First-principles data

| compound | space group | system | method | result |
|---|---|---|---|---|
| tetragonal Au3CaGa | I4mm, #107 | - | GGA-PBEsol | density of states within about 0.2 eV of the Fermi level 0.377 states/eV per atom |
| triclinic C6H4ClNO2 | P-1, #2 | at 3 GPa | HSE06+D3 | electron effective mass 1.13 electron masses |